Crystal; Case; Method; Remark; Result
gas-phase dissociative ionization e⁻ + CH2=CMeCOOMe → CH3C(CH2)CO2⁺ (as loosely held pieces) + CH3 + 2 e⁻; parent molecule: methyl methacrylate; PBE0-D3(BJ)//ωB97X-D3(BJ); -; thermochemical threshold at 0 K 12.64 eV
cubic gallium phosphide; cobalt substituting for gallium (Co_Ga); DFT (r2SCAN); -; "no. of unpaired electrons for defect charge +2 0.0; no. of unpaired electrons for defect charge 0 2; no. of unpaired electrons for defect charge -1 3; no. of unpaired electrons for defect charge -2 2; m_loc(Co), q = 0, PAW-sphere projection 1.87 Bohr magnetons; m_loc(Co), q = -1, PAW-sphere projection 2.12 Bohr magnetons"
interstitial H atom in the subsurface layers of the Al/Ir-terminated IrAl(110) slab; 2.0 H atoms/nm², most stable site 2.15 to 4.3 Å deep; rev-vdW-DF2; -; "lowest of the three H normal-mode frequencies in a rigid host 583 1/cm; H vibrational frequency (second highest of three modes, frozen lattice) 747 1/cm; largest of the three hydrogen vibration frequencies in the rigid-lattice approximation 1998 1/cm"
O vacancy in a stack of monoclinic HfO2(010) sandwiched between Mo(110) electrodes, with an excess of 5.6 O per nm²; 1.7 Å from the electrode's outer plane at interface 2, at a site bonded to 2 Hf + 2 Mo, 9.4×10¹³ per cm²; DFT (r2SCAN); "one site in one model; only its sign was checked against measurements"; ΔSBH for electrons (positive = increase in effective work function) -0.06 eV